Task: estimate the r²SCAN result for Pd substituting for Pb in rock-salt PbSe (space group Fm-3m) (1 in 16) (remark: doubtful).
Answer: substitution energy 2.18 eV

Q: What does r²SCAN give for B substituting for C in HfW2C2 (space group R-3m) (1 in 14)?
A: The substitution energy is 0.22 eV.

Q: What does DFT-LDA give for substitutional Ga on the Zn site (GaZn) in Ti3Zn2O (titanium zinc oxide) (space group P4_132) (on 1 of 8 sublattice sites) (remark: doubtful: it includes the strain energy of another functional's geometry)?
A: The substitution energy is -0.70 eV.

Q: What does HSE give for substitutional Te on the Cl site (TeCl) in PbCO2Cl (space group C2/m) (on 1 of 8 sublattice sites)?
A: The substitution energy is 2.85 eV.

Q: What does r2SCAN+D3(BJ)-ATM give for substitutional Mg on the Ag site (MgAg) in La-Pt-Ag compound La4Pt3Ag (space group Pmm2) (on 1 of 4 sublattice sites) (remark: doubtful: it includes the strain energy of another functional's geometry)?
A: The substitution energy is 0.78 eV.

Task: estimate the r2SCAN+D4+SOC result for Cu substituting for Au (site 1 of 3) in La2Au4Ga3Si (space group C222) (1 in 12) (remark: doubtful: it includes the strain energy of another functional's geometry).
Answer: substitution energy 0.68 eV

Q: What does r2SCAN-L give for a Re substitutional (ReIr) in Ir (iridium) (space group I4/mmm) (on 1 of 36 sublattice sites) (remark: doubtful: it includes the strain energy of another functional's geometry)?
A: The substitution energy is -0.66 eV.

Task: estimate the PET-OMat-S (machine-learned potential) result for substitutional P on the S site (PS) (5-fold site) in Mn2SnS4 (manganese tin sulfide) (space group Cmmm) (on 1 of 16 sublattice sites).
Answer: substitution energy 1.02 eV

Task: estimate the r²SCAN result for substitutional As on the Ge site (AsGe) (next to 4 Ir and 2 Pt) in Ir3PtGe4 (iridium platinum germanide) (space group Pm) (on 1 of 16 sublattice sites).
Answer: substitution energy 0.08 eV

Q: What does N12 give for substitutional F on the N site (FN) (site 2 of 2) in Hf4ZnN3 (hafnium zinc nitride) (space group P6_3/mmc) (on 1 of 18 sublattice sites) (remark: doubtful: it includes the strain energy of another functional's geometry)?
A: The substitution energy is 0.97 eV.

Task: estimate the r2SCAN+D4 result for substitutional As on the Se site (AsSe) in NaSe (disodium diselenide) (space group P6_3/mmc) (on 1 of 16 sublattice sites) (remark: doubtful: it includes the strain energy of another functional's geometry).
Answer: substitution energy 1.69 eV

Q: What does GGA-PBEsol give for Hg substituting for Ag in NaAg3TiTe4 (space group P-43m) (1 in 12)?
A: The substitution energy is 0.64 eV.

Task: estimate the HSE result for substitutional Zr on the La site (ZrLa) in LaY2AlC (lanthanum yttrium aluminum carbide) (space group P2/m) (on 1 of 6 sublattice sites).
Answer: substitution energy -0.61 eV

Q: What does DFT-LDA give for Ga substituting for Si in PtSi2 (space group Pnnm) (1 in 16) (remark: doubtful: it includes the strain energy of another functional's geometry)?
A: The substitution energy is 0.28 eV.

Task: estimate the GGA-PBEsol result for Si substituting for In (next to 2 N) in In4N3As (space group Pmm2) (1 in 16).
Answer: substitution energy -0.84 eV

Task: estimate the GGA-PBEsol result for Y substituting for Mo in D019 MoCo3 (space group P63/mmc) (1 in 6).
Answer: substitution energy 1.16 eV

Task: estimate the PET-OMat-S (machine-learned potential) result for In substituting for Ge (5-fold site) in Ba2MgAu4Ge3 (space group C222) (1 in 9).
Answer: substitution energy -0.13 eV

Q: What does GGA-PBEsol give for Ge substituting for As (site 1 of 2) in Al7P5As2 (space group R3m) (1 in 8)?
A: The substitution energy is 1.72 eV.

Q: What does r²SCAN give for Be substituting for B in Mg3BN3 (space group P4/mmm) (1 in 8)?
A: The substitution energy is 0.88 eV.

Task: estimate the DFT-LDA result for substitutional Zr on the Ti site (ZrTi) (next to 8 Fe) in Ti-Fe-Ni compound Ti4Fe3Ni (space group Pmmm) (on 1 of 16 sublattice sites) (remark: doubtful: it includes the strain energy of another functional's geometry).
Answer: substitution energy 0.78 eV

Q: What does GAM give for substitutional In on the Mg site (InMg) in ordered Mg0.25Cd0.75Po (space group I-42m) (on 1 of 4 sublattice sites) (remark: doubtful)?
A: The substitution energy is 0.15 eV.

Q: What does rMS-RPBEl give for substitutional Sb on the Se site (SbSe) (site 4 of 4) in ordered W0.75Mo0.25Se2 (space group P-6m2) (on 1 of 24 sublattice sites) (remark: doubtful: it includes the strain energy of another functional's geometry)?
A: The substitution energy is 2.13 eV.

Task: estimate the SOGGA result for substitutional Sr on the In site (SrIn) in blue gold (In2Au) (on 1 of 16 sublattice sites).
Answer: substitution energy -0.29 eV

Q: What does HSE give for substitutional Cd on the Li site (CdLi) (site 1 of 3) in Li2PtO3 (lithium platinate) (space group C2/m) (on 1 of 12 sublattice sites)?
A: The substitution energy is 4.34 eV.